DFT results

[r²SCAN] yttrium scandium oxide (YScO3) [#148]: formation energy per atom = -3.82 eV/atom
[HSE] lithium mercury indium sulfide (LiHg2InS4) [#31]: formation energy per atom = -0.66 eV/atom
[PET-OMAD-S (machine-learned potential)] intermetallic Zr2TaRh [#123]: formation energy per atom = -0.36 eV/atom
[GGA-PBEsol] yttrium niobium silicide (YNbSi) [#129]: formation energy per atom = -0.68 eV/atom
[GGA-PBEsol] ordered Hf1.5Ti0.5VSi2Ge [#25]: formation energy per atom = -0.42 eV/atom
[TM] WReSSe3 [Pmn21] (remark: doubtful: it includes the strain energy of another functional's geometry): formation energy per atom = -0.43 eV/atom
[r²SCAN+SOC] intermetallic BaY3Ru [#51]: formation energy per atom = -0.20 eV/atom
[r²SCAN+rVV10] lithium niobium tungsten oxide (LiNbWO6) [#113] (remark: doubtful: it includes the strain energy of another functional's geometry): formation energy per atom = -2.66 eV/atom